* TiPt2S5Se (P3m1), Sb substituting for Se, 1 in 4: LDA (remark: doubtful: it includes the strain energy of another functional's geometry) substitutional energy 1.29 eV
* NbMo2Se4Te2, Cr substituting for Mo (next to 6 Se) in a sheet, 1 in 6: MACE-MPA-0 (machine-learned potential) substitutional energy 0.85 eV
* Ga₂GeS (#122): SevenNet-0 (machine-learned potential) E_form -0.31 eV/atom
* La₂RhSn₄ (#38): GGA-PBEsol density of states N(E) averaged over approximately EF ± 0.2 eV 0.559 states/eV per atom